r²SCAN predicts that Ta12O29(AsO4) in C2 has a magnetic polarization J of 0.018 T and a degree of spin polarisation at the Fermi energy of -64 %.